Simulation summary

When cherepanovite (AsRh) is calculated with PBEsol+DMFT, the largest paramagnetic-state d-shell local moment at long times is 0.064 Bohr magnetons, the max. d-shell μ_inst is 1.192 Bohr magnetons and the m*/m_band is 1.088. When Sc2MnNi2Sn (P-3m1) is calculated with DFT-PBEsol, the net spin moment is 0.53 μB per atom. When AlB2-type B2Sc (-0.8% isotropic strain within the (0001) plane) is calculated with DFT-HSE06, the density of states within about 0.2 eV of the Fermi energy is 0.223 states/eV per atom, the mean Fermi speed is 7.424 10⁵ m/s, the strain energy E_s is 2.280 meV atom⁻¹ and the average of the two in-plane principal stresses (tension taken as positive) is -4.669 GPa. When MgHf3N (Pm-3m) is calculated with DFT-r2SCAN, the density of states within about 0.2 eV of the Fermi energy is 0.520 states/eV per atom, the G_Hill is 69.99 GPa, the VRH Young's modulus is 181.4 GPa, the C11 is 236.6 GPa, the C12 is 104.1 GPa and the C44 is 72.61 GPa. When HfMoTaW (Cmm2) is calculated with r²SCAN+SOC, the cell volume per atom is 17.4 Å³/atom. We ran DFT-PBEsol on BeZn3S2Se2 (Cmm2) (+0.5% biaxial strain in the (001) plane) and found that its frequency of the lowest Γ-point optical mode (negative values denote imaginary frequencies) is 78.59 cm⁻¹, its ⟨ε_∞⟩ is 6.460 and its n_avg (long-wavelength limit, mean over directions) is 2.542. We ran DFT (LDA) on Mg2HgI4 (R-3m) and found that its cell volume per atom is 32.1 Å³/atom. We ran DFT-PBEsol on AuBa2InO4 (P4/mmm) and found that its formation energy from the elements is -1.89 eV/atom. We ran DFT-PBEsol on SrLaGa2 (Amm2) and found that its Poisson's ratio (Hill) is 0.271, its aggregate compressional wave velocity V_P is 3.591 km/s, its transverse elastic wave velocity in the polycrystal is 2.011 km/s and its Debye temperature from elastic constants is 219.0 K. When Sn5PbC4Ge2 (P1) is calculated with DFT-PBEsol, the density of states within about 0.4 eV of the Fermi energy is 0.122 states/eV per atom, the G_Hill is 52.10 GPa, the VRH Young's modulus is 130.7 GPa, the maximum zone-centre vibrational frequency of the computational cell is 566.8 cm⁻¹, the mixing enthalpy with respect to Imm2 Pb3C2Ge and Imm2 Sn3C2Ge is 4.601 meV atom⁻¹ and the Poisson's ratio (Hill) is 0.254. We ran optB88-vdW on CuSn2Sb (R3m) (remark: doubtful) and found that its mean Fermi speed is 8.319 10⁵ m/s. We ran DFT-r2SCAN on BMgN2Na (I-4m2) (uniaxial [001] strain of -2.25%, laterally clamped) and found that its strain energy E_s is 2.723 meV atom⁻¹ and its uniaxial stress σ (positive in tension) is -2.616 GPa.